When cubic CaLaAuCu (F-43m) is calculated with GGA-PBEsol, the lowest optical phonon at the zone centre (negative if imaginary) is 55.25 cm⁻¹, the electron-phonon coupling constant λ is 0.532 and the electrons' mean free path at 300 K is 4.728 nm.
When rhombohedral SiSbH (R3m) is calculated with OFR2, the mean electron mass is 0.31 m_e.
We ran GGA-PBEsol on tetragonal NaBZrO4 (I-4) and found that its mean electron mass is 0.70 m_e.
We ran HSE on Ag2B2TeSe3 (C2) (remark: doubtful: the cell and its end members may not have kept one structure) and found that its energy of mixing from AgBSe2 and AgBTe2 in the I-42d structure is 7.814 meV/atom.
When MnNb2Rh3 (P4/mmm) is calculated with r²SCAN (remark: not the ground state; without LO-TO splitting), the top optical phonon is 241 cm-1.
When trigonal GeSe2 (germanium diselenide) (P3_121) is calculated with GGA-PBEsol, the volume is 26 Å³/atom.
We ran r²SCAN on HfAgGa (P-6m2) and found that its density of states within about 0.4 eV of the Fermi level is 0.504 states/eV per atom and its highest zone-centre vibration of the computed cell is 220.0 cm⁻¹.
We ran r²SCAN on tetragonal WMoSi2 (P4mm) and found that its lattice constant a is 3.174 Å, its lattice constant c is 5.541 Å, its density is 9.996 g/cm³ and its mean distance to the nearest neighbour is 2.570 Å.
We ran HSE on hexagonal NaAlAsH (P6_3mc) (-2% uniaxial strain along [11-20]) and found that its calculated smallest direct gap is 3.393 eV.
We ran r²SCAN on trigonal BaPtBiO6 (P312) (+1% uniaxial strain along [11-20], other dimensions held) and found that its density of states within about 0.2 eV of the Fermi level is 0.873 states/eV per atom, its energy relative to the unstrained cell is 0.852 meV/atom and its uniaxial stress, positive in tension is 1.642 GPa.
When rhombohedral Hf2ZrCN (R3m) is calculated with r²SCAN, the calculated band gap is 0.0 eV.
We ran GW (G0W0@r2SCAN) on monoclinic IO2F (iodyl fluoride) (Cc) and found that its calculated smallest direct gap is 4.061 eV.
We ran optB88-vdW on triclinic Ca2Br7Cl (P1) and found that its hole mass (harmonic mean over directions) is 2.085 m_e and its energy of mixing from CaCl4 and CaBr4 in the P-1 structure is 22.14 meV/atom.
We ran HSE on cubic Sr2YAuO6 (Fm-3m) (on the lattice of Ba2YAuO6) and found that its calculated band gap is 3.3 eV.
When trigonal NaLuPoTe (P3m1) (3 + 3 superlattice) is calculated with r2SCAN+D3(BJ)-ATM+SOC, the energy of formation is -1.3 eV/atom.
We ran r²SCAN on trigonal TiPdB (P-3m1) and found that its volume is 12 Å³/atom.